Simulation summary

According to RPBE//rev-vdW-DF2, the reaction Ru(CH2CHCHCH2)(PhEt)* → Ru(PhEt)* + CH2CHCHCH2* on Ru(0001) precovered with 10.1 H per nm² (1.59 nm² cell, PhEt: ethylbenzene) (remark: an adsorbate's ring lies on the surface, and has nearly left its metal; the barrier may be far too high, as the path may not begin at the reactant's lowest pose; the search may have missed a lower arrangement of the layer; the saddle is mainly another motion than the bond's breaking) has an intrinsic activation energy of the surface step, from the adsorbed reactant of 1.58 eV.
According to optB88-vdW//rev-vdW-DF2, the step CH3CH2OH* → CH2CH2OH* + H* on hfac-precovered Rh(111) (1.3 hfac/nm²) (1.57 nm² cell, hfac: hexafluoroacetylacetonate) (remark: the same calculation in rev-vdW-DF2 missed its lab check on clean surfaces' barriers) has an intrinsic activation energy of the surface step, from the adsorbed reactant of 0.79 eV and a transition-state energy relative to the separately adsorbed products of 0.62 eV.
At the r2SCAN+rVV10//rev-vdW-DF2 level, decomposition of adsorbed CCO to adsorbed CO and adsorbed atomic carbon on the Ir(100) surface (remark: the same calculation in rev-vdW-DF2 missed its lab check) shows an intrinsic activation energy of the surface step, from the adsorbed reactant of 0.61 eV.
According to rev-vdW-DF2, SiBrCH3(a) → CH3(a) + SiBr(a) on the molybdenum (110) surface (remark: this method missed its lab check) has an intrinsic activation energy of the surface step, from the adsorbed reactant of 0.35 eV.